A (11-20)-oriented surface of AlGa2P2As (space group P3m1) (film thickness 7.8 Å) was studied in PBE+D3, where its conduction band minimum below the vacuum level equals 4.1 eV.